monoclinic hafnium oxide (P2_1/c), Li_i-Lu_Hf, charge state 0 by r2SCAN meta-GGA (remark: such values missed their lab check) → O 1s EB(defective) − EB(pristine) in the initial-state picture for an atom 5.6 Å from the defect centre 0.19 eV